DFT results

Within r2SCAN+rVV10, Cu3SnO4 [P1] is found to have a volumetric mass density of 6.74 g cm⁻³, a ΔE vs. competing phases of 66 meV/atom, a cohesion energy of 4.48 eV per atom and an electronic density of states at the Fermi level N(E_F) of 0.03 per eV per atom. KHf₁₀Ta₂₀Te₁₀ [I4/m] was studied in r2SCAN meta-GGA, where its enthalpy of formation equals -0.4 eV per atom. Within r2SCAN meta-GGA, SrBi₂NiSe₅ [Cmcm] is found to have a volumetric mass density of 6.74 g cm⁻³, a ΔE vs. competing phases of 60 meV/atom and a cohesion energy of 3.41 eV per atom. Hf₅Co₈Rh₂In₅ [I4/m] was studied in r2SCAN meta-GGA, where its largest atom-resolved magnetic moment equals 1.42 μ_B, its saturation magnetization equals 0.00 T, its magnitude of the spin polarisation of the Fermi-level density of states equals 0.00 % and its energy of the lowest non-ferromagnetic order relative to the ferromagnetic state equals -52 meV per magnetic atom. PdIn₂Se₄ [P-1] was studied in r2SCAN+rVV10, where its cell volume per atom equals 23 Å3/atom. Si₃BC₃S [P-3m1] was studied in the RPA on formation and cohesion (on r2SCAN's orbitals), where its formation energy in the random phase approximation equals -0.37 eV per atom and its cohesive energy E_coh from ACFDT-RPA equals 5.75 eV per atom. the SrLuMgZr₂N₅ (10-17) surface [R3m] was studied in r2SCAN meta-GGA (remark: may be polar), where its surface energy per unit area equals 1.5 J/m2. Rb3AgO [Pm-3m] was studied in r2SCAN meta-GGA, where its elastic shear modulus equals 10 GPa and its Young's modulus of elasticity equals 24 GPa. SrHfPtAu2 [P3m1] was studied in r2SCAN meta-GGA, where its enthalpy of formation equals -0.9 eV per atom. SnAs2O5 [C2/c] was studied in r2SCAN+rVV10, where its net magnetization equals 0.0 Bohr magnetons per atom. Within r2SCAN+rVV10, Ba₃ScInN₄ [P2₁/m] is found to have a largest atom-resolved magnetic moment of 0.25 μ_B, a saturation magnetization of 0.00 T, a magnitude of the spin polarisation of the Fermi-level density of states of 0.00 % and an energy of the lowest non-ferromagnetic order relative to the ferromagnetic state of -33 meV per magnetic atom. Mn3CuPo4 [I-42m] was studied in r2SCAN meta-GGA, where its elastic shear modulus equals 7 GPa and its Young's modulus of elasticity equals 21 GPa. Within r2SCAN meta-GGA, Ti₃NbGe₂ [Amm2] is found to have a volumetric mass density of 6.46 g cm⁻³, a ΔE vs. competing phases of -4 meV/atom, a cohesion energy of 5.37 eV per atom and an electronic density of states at the Fermi level N(E_F) of 0.33 per eV per atom. the Ba₄Ti₃TaO₁₂ (0 0 1) surface [P4/mmm] was studied in r2SCAN meta-GGA, where its surface energy per unit area equals 1.2 J/m2. Within diffusion Monte Carlo on cohesion (with LDA's fixed nodes), barium iodate [P-3] is found to have a DMC cohesive energy of 3.38 eV per atom. Within r2SCAN meta-GGA, Mn₂Co₁₂P₇ [P-6] is found to have a B_0 of 216 GPa.